First-principles data

Within BLYP, NaLiAs$_{2}$F$_{12}$ (R-3m, #166) is found to have an average electron effective mass of 1.01 m_e.

Sn$_{3}$GeO$_{8}$ (P2, #3) was studied in mBJ, where its average electron effective mass equals 0.27 m_e.

Al$_{5}$P$_{3}$Sb$_{2}$ (R3m, #160) was studied in DFT-r2SCAN, where its average electron effective mass equals 0.35 m_e.

Within rSCAN, HAlO$_{2}$ (Pnma, #62) (in the unit cell of HGaO$_{2}$) is found to have an average electron effective mass of 0.38 m_e.

Mg$_{2}$Cd$_{3}$O$_{5}$ (Imm2, #44) (in the unit cell of Mg$_{2}$Zn$_{3}$O$_{5}$) was studied in DFT-PBEsol, where its average electron effective mass equals 0.21 m_e.

Within AM05, LiYPCl (R3m) (+2.25% biaxial strain in the (0001) plane, other dimensions held) is found to have an average electron effective mass of 0.87 m_e.

Within DFT-PBEsol, SnHfO$_{4}$ (P-42$_{1}$m, #113) (uniaxial [110] strain of -3%) is found to have an average electron effective mass of 0.40 m_e.

Within DFT-r2SCAN, W3MoO12 (Pmm2) (remark: doubtful) is found to have an average electron effective mass of 0.27 m_e.

Within DFT-PBE, Mg$_{6}$S$_{4}$SeTe (P3m1, #156) is found to have an average electron effective mass of 0.24 m_e.

Within GLLB-SC, Ge$_{2}$SiN$_{4}$ (P2$_{1}$/m, #11) is found to have an average electron effective mass of 0.34 m_e.

Within DFT-PBEsol, InGaAlSb$_{3}$ (Pmm2, #25) (remark: doubtful: the gap is so narrow that the bands may be inverted) is found to have an average electron effective mass of 0.02 m_e.

A free-standing 2D crystal of GaTe (uniaxial strain of +4% in the sheet plane, transverse to the shortest primitive vector) was studied in DFT-PBEsol, where its average electron effective mass equals 0.21 m_e.

Within GLLB-SC, MgZnSc4O8 (F-43m) is found to have an average electron effective mass of 0.57 m_e.

Ge$_{4}$SSe$_{7}$ (C2, #5) was studied in DFT-r2SCAN, where its average electron effective mass equals 1.14 m_e.

A free-standing 2D crystal of MoSTe (+2% uniaxial strain along the shortest lattice vector, other dimensions fixed) was studied in DFT-PBEsol, where its average electron effective mass equals 0.66 m_e.

Within PBE+D3(BJ), SnSSe (P3m1, #156) ((0001) in-plane biaxial strain of +0.8%) is found to have an average electron effective mass of 0.31 m_e.

MgZn5O6 (R3) was studied in DFT-PBEsol, where its average electron effective mass equals 0.18 m_e.

Al$_{4}$Te$_{2}$SeS (P3m1, #156) was studied in PBE+D3(BJ), where its average electron effective mass equals 0.44 m_e.

Within SCAN, NaSr$_{2}$O$_{6}$Br (Fm-3m, #225) is found to have an average electron effective mass of 0.53 m_e.

Within vdW-DF-cx, Al$_{3}$B$_{5}$N$_{8}$ (Pmm2, #25) (3 GPa) is found to have an average electron effective mass of 1.22 m_e.

LuNbO$_{4}$ (P-4m2, #115) was studied in LAK (remark: doubtful), where its average electron effective mass equals 0.75 m_e.

Within vdW-DF-C09, WMoS$_{2}$Se$_{2}$ (P3m1, #156) ((0001) in-plane biaxial strain of +1.5%) (remark: doubtful) is found to have an average electron effective mass of 0.74 m_e.

Within DFT (LDA), CoAl$_{2}$O$_{4}$ spinel ([110] axis strained by -3.6%, remaining dimensions unchanged) (remark: doubtful) is found to have an average electron effective mass of 2.13 m_e.

Within DFT-PBEsol, spinel CdAl$_{2}$O$_{4}$ is found to have an average electron effective mass of 0.30 m_e.